First-principles data

Within rev-vdW-DF2, YbOCl (R-3m) (uniaxial [11-20] strain of -3%) (remark: 4f levels left out) is found to have a directional harmonic mean hole mass ⟨1/mh*⟩⁻¹ of 1.733 m0, a ΔE vs. the undeformed cell of 6.690 meV atom⁻¹ and a uniaxial stress (+ tensile, − compressive) of -3.857 GPa.